| Compound | Space group | System | Functional | Result |
|---|---|---|---|---|
| WSe$_2$ | P6$_3$/mmc | cell parameters taken from WS$_2$ | r2SCAN+rVV10 | mean distance to the nearest neighbour 2.497 Å; mean distance from the Se site to its 3 nearest neighbours 2.497 Å |
| nevskite (BiSe) | - | under biaxial strain of -2.4% in the (0001) plane, other dimensions fixed | PBE+D3(BJ) | mean distance to the nearest neighbour 2.904 Å; shortest distance from Bi to its first shell of neighbours 2.841 Å; longest distance from Bi to its first shell of neighbours 3.317 Å |
| HfZr3Se8 | C2/m | +3.6% shear strain between [100] and [010] | DFT (PBE) | mean distance to the nearest neighbour 2.684 Å; shortest distance from Se to its first shell of neighbours 2.643 Å; longest distance from Se to its first shell of neighbours 3.147 Å |
| FeCo4Ni3 | P3m1 | +3.6% shear strain between [11-20] and [1-100] | DFT (PBEsol) | mean distance to the nearest neighbour 2.413 Å; shortest distance from Ni to its first shell of neighbours 2.414 Å; longest distance from Ni to its first shell of neighbours 2.490 Å |
| InGa$_3$Te$_4$ | P3m1 | under biaxial strain of +1.6% in the (0001) plane, other dimensions fixed | PBE+D3(BJ) | mean distance to the nearest neighbour 2.642 Å; shortest distance from In to its first shell of neighbours 2.618 Å; longest distance from In to its first shell of neighbours 2.827 Å |
| LaAl2BO6 | R32 | on the lattice of LaSc2BO6 | DFT (PBE) | mean distance to the nearest neighbour 1.735 Å; mean distance from the Al site to its 3 nearest neighbours 1.845 Å |
| BaFCl | P4/nmm | under biaxial strain of +2.25% in the (001) plane, other dimensions fixed | DFT (PBEsol) | mean distance to the nearest neighbour 2.834 Å; shortest distance from Ba to its first shell of neighbours 2.650 Å; longest distance from Ba to its first shell of neighbours 2.650 Å |
| HfTi$_3$O$_8$ | Immm | +1.5% strain along the [010] axis, no transverse cell relaxation | DFT (PBE) | mean distance to the nearest neighbour 1.977 Å; shortest distance from O to its first shell of neighbours 1.961 Å; longest distance from O to its first shell of neighbours 2.087 Å |
| CrTiSiN | R3m | +2% biaxial strain in the (0001) plane, other dimensions held | DFT (PBEsol) | mean distance to the nearest neighbour 2.147 Å; shortest distance from Cr to its first shell of neighbours 1.953 Å; longest distance from Cr to its first shell of neighbours 1.953 Å |
| GeSb2S4 | I-4m2 | on the lattice of GeSb2Se4 | DFT (PBEsol) | mean distance to the nearest neighbour 2.750 Å; mean distance from the S site to its first shell of neighbours 2.804 Å |
| K$_3$NaPb$_8$ | P3m1 | cell parameters taken from K$_3$NaAu$_8$ | DFT (PBE) | mean distance to the nearest neighbour 3.021 Å; mean distance from the Pb site to its first shell of neighbours 3.149 Å |
| PbSeO$_3$ | - | free-standing 2D crystal, -1.5% equibiaxial in-plane strain | DFT (PBEsol) | mean distance to the nearest neighbour 1.829 Å; height between the outermost atoms 2.729 Å; shortest distance from Pb to its first shell of neighbours 2.307 Å; longest distance from Pb to its first shell of neighbours 2.600 Å |
| Mn$_2$AlSb | P2$_1$ | +2% strain along the [001] axis, no transverse cell relaxation | DFT (PBE) | mean distance to the nearest neighbour 2.555 Å; shortest distance from Al to its first shell of neighbours 2.534 Å; longest distance from Al to its first shell of neighbours 3.153 Å |
| Hf3ZrSe7Te | - | sheet, +2.4% biaxial strain in its plane | DFT (PBEsol) | mean distance to the nearest neighbour 2.684 Å; height between the outermost atoms 3.391 Å; shortest distance from Hf to its first shell of neighbours 2.655 Å; longest distance from Hf to its first shell of neighbours 2.900 Å |
| rock-salt TiN | - | -3.6% strain along the [111] axis, no transverse cell relaxation | DFT (PBE) | mean distance to the nearest neighbour 2.099 Å; shortest distance from Ti to its first shell of neighbours 2.099 Å; longest distance from Ti to its first shell of neighbours 2.099 Å |
| GaAl2N3 | Cm | on the lattice of InAl2N3 | DFT (PBEsol) | mean distance to the nearest neighbour 1.970 Å; mean distance from the Ga site to its 4 nearest neighbours 2.012 Å |